B3LYP-D4/C-PCM run on the second intermediate in the aqueous cleavage of the Si-O bond of Si(OSiH3)2(OH)-OH (a cluster model of SiO2) by H3PO4 with H3O⁺, 3 further explicit waters, etchant at 1 mol/L, its parts already together, associative path; at this point: adduct finished: distance between the central Si and the leaving O = 2.036 Å